When C₃₀H₂₄CdN₄O₈ (No. 2) is calculated with r2SCAN+rVV10, the H–O nearest-neighbor distance is 0.99 angstrom, the N–H nearest-neighbor distance is 1.03 angstrom, the H–C nearest-neighbor distance is 1.08 angstrom, the C–O nearest-neighbor distance is 1.25 angstrom, the N–C nearest-neighbor distance is 1.34 angstrom and the dNN(C–C) is 1.36 angstrom.
We ran r2SCAN meta-GGA on NiCuAu₂ (No. 65) and found that its ⟨V_Bader⟩(Ni) is 10.9 Å^3, its ⟨V_Bader⟩(Cu) is 10.6 Å^3 and its ⟨V_Bader⟩(Au) is 17.6 Å^3.
When WCoP (No. 11) is calculated with r2SCAN meta-GGA, the reflectance at a wavelength of 450 nm is 51 %, the reflectance at a wavelength of 550 nm is 52 %, the reflectance at a wavelength of 633 nm is 53 % and the reflectance at a wavelength of 650 nm is 52 %.
We ran r2SCAN meta-GGA on WCrB₂ (No. 109) and found that its dNN(B–B) is 1.84 angstrom, its Cr–B nearest-neighbor distance is 2.23 angstrom and its W–B nearest-neighbor distance is 2.27 angstrom.
We ran r2SCAN meta-GGA on La₄RuPt₂ (No. 55) and found that its average La Bader charge is 1.30 e, its average Ru Bader charge is -1.82 e and its average Pt Bader charge is -1.69 e.
When CsNO3 (P31) is calculated with r2SCAN meta-GGA, the shear modulus of elasticity is 10.6 GPa, the elastic modulus is 27.2 GPa, the ν is 0.28, the crystallographic density Dx is 3.69 g/cm3, the bulk modulus is 20.7 GPa and the universal elastic anisotropy index is 0.07. Measurements on it find a density of 3.66 g/cm³ (298 K) and a bulk modulus of 19.2 GPa.
When AgPtF₆ (No. 12) is calculated with r2SCAN meta-GGA, the E(VB) − E(VB−1) in the spin channel of the valence-band maximum is 0.08 eV.
When MgZnGeO₄ (No. 91) is calculated with r2SCAN meta-GGA, the ⟨V_Bader⟩(Mg) is 4.5 Å^3, the ⟨V_Bader⟩(Zn) is 10.7 Å^3, the ⟨V_Bader⟩(Ge) is 6.1 Å^3 and the ⟨V_Bader⟩(O) is 12.6 Å^3.
We ran r2SCAN meta-GGA on La₄PdAl (No. 11) and found that its plasma frequency ωp is 2.43 eV, its RMS Fermi velocity is 2.54 ×10⁵ m/s, its ρ0λ product is 23.5 ×10⁻¹⁶ Ω m², its plasma frequency along the direction where it is lowest is 2.19 eV, its ωp,max is 2.63 eV and its ρλ along the most favorable axis is 21.8 ×10⁻¹⁶ Ω m².
We ran r2SCAN meta-GGA on CaPd₃Sn₂ (No. 191) and found that its ħω_p (intraband, unscreened) is 4.97 eV, its minimum unscreened ħω_p over polarizations is 3.74 eV, its energy of the lowest-lying plasmon is 12.33 eV, its Q_LSP (−ε′/ε″) at 633 nm is 0.61, its absorptance averaged over the solar spectrum in the opaque limit is 42 % and its light transmittance τv of a 10 nm layer is 42 %.
We ran r2SCAN meta-GGA on NbRh5In4 (P4/mmm) and found that its plasma frequency ωp is 4.51 eV, its RMS Fermi velocity is 4.90 ×10⁵ m/s, its ρ0λ product is 13.9 ×10⁻¹⁶ Ω m², its plasma frequency along the direction where it is lowest is 4.24 eV, its ωp,max is 4.99 eV and its ρλ along the most favorable axis is 13.0 ×10⁻¹⁶ Ω m².
We ran r2SCAN+U on Sr₂Cu₃O₄I₂ (No. 139) and found that its width of the fully spin-polarized energy window below the VBM is 0.48 eV and its CBM offset between the two spin channels is 0.02 eV.